First-principles data

Formula; System; Functional; Result
the transition state for diffusion of F into the Si/Ti-terminated TiSi(210) surface; axes b < c < a, the most weakly bound atom of an adsorbed layer of 10.3 F atoms/nm² (10 per cell), with the others left on the surface, between its most stable site up to 2.15 Å deep and that 2.15 to 4.3 Å deep; rev-vdW-DF2; "vibrational frequency of F in the fixed host (lower of two modes across the path) 320 cm⁻¹; vibrational frequency of F in the fixed host (higher of two modes across the path) 398 cm⁻¹"
F at a subsurface interstitial site of Si-terminated NiSi₂(111); fluorine overlayer of 5.9 atoms/nm² (3 per cell), most loosely bound atom at its most stable interstitial site within a depth of 2.58 Å, others left adsorbed; rev-vdW-DF2; "vibrational frequency of F in the fixed host (lowest of three modes) 123 cm⁻¹; vibrational frequency of F in the fixed host (middle of three modes) 291 cm⁻¹; vibrational frequency of F in the fixed host (highest of three modes) 416 cm⁻¹"